Simulation summary

Task: estimate the r2SCAN meta-GGA result for Cr on Si's site at the C core of the Lomer edge dislocation in silicon carbide (F-43m) (Burgers vector 1/2⟨110⟩, line along ⟨110⟩, glide plane (001), core structure: 5/7 ring, one defect per 12.3 Å of line) (remark: the crystal between the cell's cores is strongly sheared).
Answer: nearest-neighbor distance of Cr at the dislocation core, charge state 0 2.00 Å, net atomic charge of Cr at the dislocation core from Löwdin population analysis, charge state 0 1.14 e, local magnetic moment of Cr at the dislocation core, charge state 0 (Hirshfeld partitioning) 2.19 μB, core-centre distance of the minimum-energy site, charge 0 3.1 Å and excess Voronoi volume of its most stable site in the clean dislocation core, for charge state 0 19.8 %

Q: What does r2SCAN meta-GGA give for an N vacancy near the interface of SiO2 on the polar faces of Al0.25Ga0.75N (5.9 Å into the Al0.25Ga0.75N from interface 2, the N face, (000-1), of Al0.25Ga0.75N against SiO2, at a site bonded to 2 Al + 2 Ga) (remark: one site in one model; the same calculation in HSE06 missed its lab check)?
A: The effective correlation energy U for defect charge q = 0 is 0.30 eV.

Task: estimate the RPBE result for Se diffusion along the Σ5 (210)[001] symmetric tilt grain boundary in fcc Ag (remark: the same calculation in r2SCAN missed its lab check).
Answer: ΔE for moving the solute from its most stable bulk Ag site to the segregation site (negative = downhill) -0.35 eV

Q: What does LDA on r2SCAN+rVV10 geometries give for a freestanding (011)-oriented ZrO<sub>2</sub> thin film 8 cation layers thick, cut from the ferroelectric orthorhombic Pca2_1 phase (c is the polar axis, 3 O exchanged for 2 N, 1× per 38 Å² on each surface) (remark: not checked against measurements; includes the effect of the field from its faces' net charge; the bare film is only metastable)?
A: The net energy cost per swap of 3 O in the bare film for 2 N, supplied by NH<sub>3</sub> with loss of H<sub>2</sub>O (negative if downhill) is 4.174 eV.

Task: estimate the r2SCAN meta-GGA result for an additional beryllium atom in the amorphous Ta<sub>75</sub>Si<sub>25</sub> matrix (geometry-optimized from the largest cavities, site average) (remark: not checked against measurements; a learned potential made the glass).
Answer: solution energy relative to bulk Be 0.13 eV

Q: What does PBEsol ΔSCF on r2SCAN+rVV10 geometries give for a surface O atom (bonded to H and 2 Hf; donating an H bond to O; 0.5 Å below the adsorbate-free surface's top heavy atom) beside reacted acetic acid (split into C2H3O2 (on Hf) and H (on O)) on clean surface of HfO<sub>2</sub> in the amorphous phase (areal coverage of 0.84 per square nanometer) (remark: its lab check passed, but had no case like this; one small patch, and a learned potential made the glass; other products may be lower)?
A: The O 1s binding energy (referenced to the vacuum level of the adsorbate-free surface, calibrated to one measured line) is 536.45 eV and the O 1s core-level shift with respect to the substrate line is 0.68 eV.

Task: estimate the HSE06-D3(BJ)//r2SCAN+rVV10 result for the reaction GeH3Cl(g) → GeH3* + Cl* (dissociative adsorption; the two halves go to facing atoms of two dimer rows) at whichever two nearby dimer atoms give the lowest path (bare Ge and bare Ge) on clean Ge(001)-(2×1) surface (2.56 nm² slab cell) (remark: not checked against measurements).
Answer: reactant adsorption energy (negative if bound) -0.67 eV, product energy referenced to the separated reactants -1.63 eV and reaction energy relative to the separated reactants, product at the best site found -1.99 eV

Task: estimate the HSE06 hybrid DFT result for vanadium substituting for Mg in magnesium oxide (Fm-3m) (charge +1, spin 1, about D4h symmetry, nucleus: O with 1 V at 2.02 Å and 5 Mg at 2.13 to 2.21 Å, 2.02 Å from the atom with the most spin, mean of 4 alike) (remark: the sign means little, as η is near 1).
Answer: ¹⁷O C<sub>Q</sub> -1.29 MHz and η 0.92

Q: What does DFT (PBEsol) give for diffusion of the interstitial O along the coincidence interface of Si-terminated NiSi2(111) with N-terminated TiN(111) (coincidence-site match of 7:12 surface cells, θ = 10.9°, TiN strain -2.8%, -2.8%) (remark: the same calculation in r2SCAN missed its lab check; an idealized interface; some host atoms leave their sites in the lowest form)?
A: The point-defect segregation energy from bulk NiSi<sub>2</sub> (negative if exothermic) is -1.84 eV.

Q: What does HSE06 hybrid DFT give for a defect pair of a substitutional Sb atom and the N interstitial in diamond cubic silicon (energetically preferred configuration in each charge state)?
A: The defect relaxation volume for q = 0 is 18.8 Å^3, the minimum dE_f/dε over defect orientations for biaxial tensile strain in the (001) plane, charge state 0 is -172 meV/%, the biaxial strain coefficient of the defect formation energy ((001) plane, tensile positive), highest value over all orientations, charge state 0 is -91 meV/%, the strain derivative of the defect formation energy for uniaxial stress along [110] (tensile strain positive), charge state 0, minimum over defect orientations is -120 meV/% and the maximum ∂E<sub>form</sub>/∂ε over orientations, uniaxial tension along [110] with lateral relaxation, charge state 0 is -16 meV/%.

Task: estimate the CCSD(T)//ωB97X-D3(BJ) result for the gas-phase ion-pair formation e⁻ + InBr3(SMe2) → InBr2(SMe2)⁺ + Br⁻ + e⁻ (remark: not checked against measurements).
Answer: thermochemical threshold at 0 K 6.83 eV

Q: What does transition-state theory on r2SCAN+rVV10 give for the reaction O-H* + ZnEt2 → O-ZnEt* + C2H6 (first ligand exchange) on amorphous Al<sub>2</sub>O<sub>3</sub> with 7.2 OH/nm² (1.11 nm² slab cell) (remark: this method missed its lab check on barriers; one patch of a glass that a learned potential made)?
A: The lg(k/s⁻¹), adsorbed state → TS, at 100 °C is 8.4, the lg(k/s⁻¹), adsorbed state → TS, at 200 °C is 9.2, the lg(k/s⁻¹), adsorbed state → TS, at 300 °C is 9.7 and the lg(k/s⁻¹), adsorbed state → TS, at 400 °C is 10.1.

Task: estimate the r2SCAN meta-GGA result for an O vacancy near the interface of orthorhombic HfO2(100) on amorphous Al2O3 (1.3 Å into the amorphous Al2O3 from interface 1, at a site bonded to 3 Al, Fermi level at the VBM of orthorhombic HfO2, against O2 molecules) (remark: one site in one model; not checked against measurements).
Answer: formation energy (q = +1) 4.16 eV and formation energy (q = 0) 6.77 eV

Q: What does r2SCAN with HSE06 band edges give for the Co interstitial in C-type scandium oxide (remark: a lower state may be missing; less sure for a partly filled d or f shell; a charge may not be stable; an unsure finite-size correction; the carriers may be the host's own; the host's gap may be too narrow)?
A: The transition level (4+/3+) above E<sub>v</sub> is 0.04 eV and the transition level (4+/3+) below E<sub>c</sub> is 5.65 eV.

Task: estimate the r2SCAN ΔSCF on r2SCAN+rVV10 geometries result for a Si atom (in C4H12NSi; bonded to 2 H and N, and to N of the surface) of the adsorbed product of the step SiH2(NEt2)2 → SiH2(NEt2)* + NEt2* on pristine TiN(100) (areal coverage of 0.86 per square nanometer) (remark: its lab check passed, but had no case like this; the program warned about the relaxation's electronic state; the product may have lower forms; the hole is probably overscreened in this small cell).
Answer: BE(Si 2p3/2) relative to the Fermi edge with single-line experimental calibration 102.05 eV

Q: What does r2SCAN with a full core hole give for the mean spectrum of 8 random O atoms in non-crystalline In–Ga–Zn oxide with [In]:[Ga]:[Zn] = 3:1:1 (melt-quench model no. 7, without defects, 1 eV smearing, energy calibration from the experimental ZnO peak position) (remark: such values missed their lab check; a learned potential made the glass)?
A: The E<sub>onset</sub> (O K-edge, σ = 0.25 Mb) is 531.84 eV, the centroid energy of the O K-edge absorption spectrum between 528 and 548 eV is 538.51 eV and the position of the only O K-edge absorption peak is 533.9 eV.

Q: What does LAK with a full core hole on r2SCAN geometries give for an O atom (neighbours Ga at 1.84 Å (which has 4 O), Zn at 1.99 Å (5 O), Zn at 1.99 Å (4 O), Zn at 2.11 Å (5 O)) in amorphous Ga-Zn oxide (Ga:Zn = 1:5) (defect-free, quenched sample 3, 1 eV broadening, energy scale calibrated to ZnO's measured peak) (remark: such values missed their lab check; a learned potential made the glass)?
A: The E<sub>onset</sub> (O K-edge, σ = 0.25 Mb) is 532.41 eV, the centroid energy of the O K-edge absorption spectrum between 528 and 548 eV is 538.75 eV, the location of the 1st of 3 maxima in the O K-edge absorption cross-section is 534.6 eV, the E<sub>peak</sub> (O K-edge XAS, 2nd of 3 peaks) is 540.8 eV and the energy of the 3rd of 3 absorption maxima at the oxygen K edge is 546.8 eV.

Task: estimate the r2SCAN+rVV10//rev-vdW-DF2 result for the reaction Ru(cod)(CO)3(g) + 9/16 chd(g) → Ru(s) + 0.9062 cod(g) + 15/16 C6H6(g) + 3/2 CO2(g) (chd: 1,3-cyclohexadiene, cod: 1,5-cyclooctadiene) (remark: this method missed its lab check, putting depositions too far uphill).
Answer: ΔE<sub>rxn</sub> (electronic) -1.17 eV, reaction free energy at 200 °C with each gas at 1 bar -2.26 eV, reaction free energy at 300 °C with each gas at 1 bar -2.48 eV and reaction free energy at 400 °C with each gas at 1 bar -2.70 eV

Task: estimate the LDA on rescaled PBEsol geometries result for the step along [1-10] on the (110) surface of copper (Fm-3m) (vicinal model: unreconstructed (9 9 -1), single-height steps, terrace width = 16.1 Å) (remark: the same calculation in r2SCAN+rVV10 missed its lab check; not converged with the slab's thickness or the k-mesh).
Answer: step formation energy E<sub>step</sub> per unit cell along the step 9 meV and step formation energy β per unit length 3.6 meV/Å

Task: estimate the r2SCAN+rVV10 with HSE06 band edges result for W substituting for As in monoclinic arsenic triselenide (P2<sub>1</sub>/c) (4e site, 3 × Se at avg. 2.43 Å, most favorable growth limit for this defect, Δμ(W) = -1.38 eV, Δμ(As) = 0 eV vs. the elements) (remark: a lower state may be missing; not checked against measurements).
Answer: defect formation energy of the +3 charge state for E<sub>F</sub> at the valence band edge 1.81 eV, defect formation energy of the +2 charge state for E<sub>F</sub> at the valence band edge 1.90 eV, defect formation energy of the +1 charge state for E<sub>F</sub> at the valence band edge 2.55 eV, defect formation energy of the 0 charge state for E<sub>F</sub> at the valence band edge 3.15 eV, defect formation energy of the -1 charge state for E<sub>F</sub> at the valence band edge 4.53 eV and defect formation energy of the -2 charge state for E<sub>F</sub> at the valence band edge 6.61 eV

Q: What does r2SCAN on HSE06 geometries give for Hg on Si's site in beta-Si3N4 (P63/m) (charge +1, spin 3/2, about C1 symmetry) (remark: the ground state is unsure)?
A: The summed spin population Σρ(Hg) is 0.16 electrons, the summed spin population Σρ(N) is 2.85 electrons and the summed spin population Σρ(Si) is -0.02 electrons.

Task: estimate the HSE06 hybrid DFT result for an interstitial H atom close to the interface of HfO<sub>2</sub>/SiO<sub>2</sub> with Si<sub>0.75</sub>Ge<sub>0.25</sub>(001) pseudomorphically strained to Si (1.4 Å into the amorphous SiO2 from interface 4, the lower (001) face of Si0.75Ge0.25 against SiO2, bonded to 1 Si at charge +1, bonded to 1 Si at charge -1) (remark: one site in one model; its rebonding leaves an atom further out short of a bond; this method missed its lab check).
Answer: (0/-1) charge transition level above the VBM of Si<sub>0.75</sub>Ge<sub>0.25</sub> 0.70 eV, E<sub>C</sub> − E<sub>t</sub> (0/-1, Si<sub>0.75</sub>Ge<sub>0.25</sub>) 0.21 eV, E<sub>t</sub> − E<sub>v</sub> (0/-1), a-HfO<sub>2</sub> 4.21 eV, separation between the amorphous HfO<sub>2</sub> conduction-band edge and the 0/-1 trap level, E<sub>C</sub> − E<sub>t</sub> 1.34 eV, E<sub>t</sub> − E<sub>v</sub> (0/-1), a-SiO<sub>2</sub> 4.80 eV and separation between the amorphous SiO<sub>2</sub> conduction-band edge and the 0/-1 trap level, E<sub>C</sub> − E<sub>t</sub> 2.67 eV

Task: estimate the rev-vdW-DF2//r2SCAN+rVV10 result for the etch reaction CoO(s) + 2 HCl(g) + PMe3(g) → CoCl2(PMe3)(g) + H2O(g) of CoO in its bulk form (Fm-3m) (remark: only r2SCAN+rVV10 has a lab check's verdict; another spin state is close in energy).
Answer: ΔE<sub>overall</sub> per atom removed -1.01 eV

Q: What does optB88-vdW//rev-vdW-DF2 give for the reaction CH3OH* → CH3* + OH* on Al-terminated NiAl(100) (remark: the same calculation in rev-vdW-DF2 missed its lab check)?
A: The reaction barrier measured from the adsorbed reactant is 0.90 eV and the apparent activation barrier, referenced to the gas-phase reactant is -0.16 eV.